Computed values

According to r2SCAN, an O atom (bonded to 1 In, 2 Ga and 1 Zn; 2.61 Å from the defect) at an O vacancy holding two H (charge +2; as one H on metal and a hydroxyl; the missing O was bonded to 3 In and 1 Zn; nearest metals In at 2.1 Å, In at 2.1 Å, In at 2.6 Å, Zn at 2.7 Å and Ga at 3.2 Å) in a-InGaZnO4 obtained at a quenching rate of 3 K ps⁻¹ (remark: such values missed their lab check; a learned potential made the glass) has a quadrupole coupling C_Q of ¹⁷O of 2.01 MHz and a field-gradient asymmetry η of 0.53.